crystal & symmetry & case & method & average nearest-neighbour interatomic distance [Å] & out-of-plane distance between the outermost atoms [Å] & mean interlayer distance [Å] \\
\hline
Sb$_2$Te$_3$ & R$\bar{3}$m, no. 166 & isolated sheet, 3 monolayers & PBE+D3(BJ) & 3.030 & 27.40 & 10.02 \\